PBEsol gives tetragonal AlCuMnZn [P4mm] (shear strain of +3.38% between the [100] and [001] directions) a net magnetic moment μ of 0.6 μ_B/atom.

optB88-vdW gives trigonal ordered Sn0.25Si0.75 [P3m1] (shear strain of +1.5% between the [11-20] and [0001] directions) a calculated bandgap of 0.0 eV.

r2SCAN predicts that NbW [Pm-3m] has a density of states within about 0.4 eV of the Fermi energy of 0.655 states/eV per atom.

PBE predicts that orthorhombic ordered Zr0.2Ti0.8N [Immm] (ε_biax = +2% in the (001) plane) has a density of states within about 0.2 eV of the Fermi energy of 0.452 states/eV per atom, an E_strain of 12.90 meV per atom and a mean in-plane normal stress in the tension-positive convention of 10.07 GPa.

AM05 predicts that hexagonal GePt6Si2 [P-62m] (under biaxial strain of +2% in the (0001) plane, other dimensions fixed) has a density of states within about 0.2 eV of the Fermi energy of 0.223 states/eV per atom.

PBE+D3(BJ) gives monoclinic CdO2Pb [P21/m] (fixed CdSnO2 cell) an electron effective mass m* of 0.30 m₀.

LDA gives TlSe-type In0.5Ga0.5Se (ε_biax = -1.5% in the (100) plane) an E_strain of 2.867 meV per atom and a mean in-plane normal stress in the tension-positive convention of -1.326 GPa.

LDA gives hexagonal STeTi [P-6m2] a density of states within about 0.2 eV of the Fermi energy of 0.827 states/eV per atom and a largest local magnetic moment (spin contribution) of 0.000 μ_B.

PBE+D3(BJ) gives WSTe [P-3m1] (-1.5% biaxial strain in the (0001) plane) (remark: without LO-TO splitting) a highest phonon wavenumber at q = 0 (without LO–TO splitting) of 407 cm-1.

RPBE predicts that orthorhombic BiNbO6Pb2 [Amm2] (remark: doubtful: it relaxed to a cell whose proportions differ from the given one's by over 8%) has an electron effective mass m* of 0.52 m₀.

PBE predicts that monoclinic N5Nb2Ta2Ti [C2/m] (ε_biax = +1% in the (001) plane) has a longest N–X distance (X = first-shell neighbor) of 2.321 Å and a relative change in the (001) interplanar spacing of -0.722 %.

r2SCAN predicts that 2H-SiC [P63mc] (+1.5% biaxial strain in the (0001) plane) has a lowest zone-center optical phonon frequency (negative if imaginary) of 269.9 cm-1.

PET-OMat-S (machine-learned potential) gives orthorhombic ordered Si0.5Sn0.5 [Fmmm] (ε_biax = -1.2% in the (010) plane) (remark: without LO-TO splitting) a highest phonon wavenumber at q = 0 (without LO–TO splitting) of 418 cm-1.

PBEsol gives NbWTi2O8 [P2/m] (-2% biaxial strain in the (010) plane) a longest O–X distance (X = first-shell neighbor) of 2.024 Å and a relative change in the (010) interplanar spacing of 1.962 %.

PBE gives ScCrO3 [R3c] (spins alternating (0001) planes) a density ρ of 4.486 g cm⁻³ and a mean NN distance of 2.004 Å.

rev-vdW-DF2 predicts that hexagonal Ag2AlBC2 [P-6m2] has a density of states within about 0.2 eV of the Fermi energy of 0.237 states/eV per atom.

PBE gives GaAlN2 [P3m1] (-0.75% uniaxial strain along [0001]) an a of 3.177 Å, a unit cell dimension c of 20.41 Å, a density ρ of 4.645 g cm⁻³, a mean NN distance of 1.919 Å, a shortest Ga nearest-neighbour distance of 1.945 Å and a longest Ga–X distance (X = first-shell neighbor) of 1.979 Å.

PBE gives rhombohedral ordered Hg0.5Zn0.5Te [R3m] (ε_biax = +1.2% in the (0001) plane) a cell volume per atom of 34 Å³ per atom.

EAM (force field) predicts that CoAg2Al5 [P-3m1] (+1.6% uniaxial strain along [0001]) (remark: doubtful: it relaxed to a cell whose proportions differ from the given one's by over 8%) has an E_strain of 1.014 meV per atom and a uniaxial stress σ (positive in tension) of 1.271 GPa.

r2SCAN predicts that orthorhombic ordered PtIn1.5Al0.5 [Cmmm] has a density of states within about 0.4 eV of the Fermi energy of 0.375 states/eV per atom.

GLLB-SC predicts that a 2D form of GeSSe (fixed SnSSe cell) has a directional harmonic mean hole mass ⟨1/m_h*⟩⁻¹ of 0.479 m₀.

PBE+D3(BJ) predicts that tetragonal Bi2O2Se [I4/mmm] (uniaxially strained by +1.5% along [001]) (remark: without LO-TO splitting) has a highest phonon wavenumber at q = 0 (without LO–TO splitting) of 442 cm-1.

PBE0 gives orthorhombic ordered ZnS0.6Se0.2Te0.2 [Imm2] a calculated bandgap of 2.9 eV.

HSE06 predicts that tetragonal AlMnPd2 [I4/mmm] (remark: not the ground state) has a largest local magnetic moment (spin contribution) of 4.297 μ_B. Measurements on AlMnPd2 (cubic, Pm-3m) find an ordered moment of 4.4 μB (for Mn, 4.2 K).